BI$_3$/Mo(110)
functional: detailed balance with unit sticking on optB88-vdW//rev-vdW-DF2
remark: the same calculation in rev-vdW-DF2 missed its lab check on binding energies; some starts fell apart, so it may be short-lived
log10(k$_{des}$/s⁻¹) at 200 °C: 1.5
log10(k$_{des}$/s⁻¹) at 300 °C: 4.1
log10(k$_{des}$/s⁻¹) at 400 °C: 5.8

SiO/Ru(0001)
functional: detailed balance with unit sticking on rev-vdW-DF2
remark: this method missed its lab check on binding energies
log10(k$_{des}$/s⁻¹) at 200 °C: -12.6
log10(k$_{des}$/s⁻¹) at 300 °C: -7.6
log10(k$_{des}$/s⁻¹) at 400 °C: -4.1

MoF$_3$ on Si-terminated hexagonal MoSi$_2$(10$\bar{1}$1)
functional: detailed balance with unit sticking on RPBE//rev-vdW-DF2
remark: the same calculation in rev-vdW-DF2 missed its lab check on binding energies; the surface itself rearranges; a bond is so stretched that an adsorbate may be little more than its pieces; some starts fell apart, so it may be short-lived
log10(k$_{des}$/s⁻¹) at 200 °C: -9.0
log10(k$_{des}$/s⁻¹) at 300 °C: -4.4
log10(k$_{des}$/s⁻¹) at 400 °C: -1.2

C$_2$H$_6$/Rh(211)
functional: detailed balance with unit sticking on optB88-vdW//rev-vdW-DF2
remark: the same calculation in rev-vdW-DF2 missed its lab check on binding energies
log10(k$_{des}$/s⁻¹) at 200 °C: 10.3
log10(k$_{des}$/s⁻¹) at 300 °C: 11.0
log10(k$_{des}$/s⁻¹) at 400 °C: 11.4

Si-terminated C49-TiSi₂(021) slab (cell edges a < c < b) with adsorbed SiFI₃
functional: detailed balance with unit sticking on r²SCAN+rVV10//rev-vdW-DF2
remark: the same calculation in rev-vdW-DF2 missed its lab check on binding energies; some starts fell apart, so it may be short-lived
log10(k$_{des}$/s⁻¹) at 200 °C: 11.9
log10(k$_{des}$/s⁻¹) at 300 °C: 12.8
log10(k$_{des}$/s⁻¹) at 400 °C: 13.4

Si$_2$H$_6$* on the Ni-terminated δ-Ni$_2$Si(100) surface (axes b < a < c)
functional: detailed balance with unit sticking on rev-vdW-DF2
remark: this method missed its lab check on binding energies
log10(k$_{des}$/s⁻¹) at 200 °C: -14.2
log10(k$_{des}$/s⁻¹) at 300 °C: -8.6
log10(k$_{des}$/s⁻¹) at 400 °C: -4.7

NH$_3$ adsorbed on the (111) facet of CoSi$_2$ with Si as the terminating layer
functional: detailed balance with unit sticking on RPBE//rev-vdW-DF2
remark: the same calculation in rev-vdW-DF2 missed its lab check on binding energies
log10(k$_{des}$/s⁻¹) at 200 °C: 11.5
log10(k$_{des}$/s⁻¹) at 300 °C: 12.1
log10(k$_{des}$/s⁻¹) at 400 °C: 12.6

IrCl(CO)$_3$/IrAl(110) with mixed Al/Ir termination
functional: detailed balance with unit sticking on optB88-vdW//rev-vdW-DF2
remark: the same calculation in rev-vdW-DF2 missed its lab check on binding energies; some starts fell apart, so it may be short-lived
log10(k$_{des}$/s⁻¹) at 200 °C: -11.6
log10(k$_{des}$/s⁻¹) at 300 °C: -6.3
log10(k$_{des}$/s⁻¹) at 400 °C: -2.6

Al(CH$_3$)I$_2$ adsorbed on the (110) facet of Al$_3$Ta with Al as the terminating layer
functional: detailed balance with unit sticking on rev-vdW-DF2
remark: this method missed its lab check on binding energies
log10(k$_{des}$/s⁻¹) at 200 °C: -4.9
log10(k$_{des}$/s⁻¹) at 300 °C: -1.0
log10(k$_{des}$/s⁻¹) at 400 °C: 1.7

Ir(acac)(CO)2 adsorbed on Ir(211), acac: acetylacetonate
functional: detailed balance with unit sticking on optB88-vdW//rev-vdW-DF2
remark: the same calculation in rev-vdW-DF2 missed its lab check on binding energies
log10(k$_{des}$/s⁻¹) at 200 °C: -26.9
log10(k$_{des}$/s⁻¹) at 300 °C: -19.1
log10(k$_{des}$/s⁻¹) at 400 °C: -13.6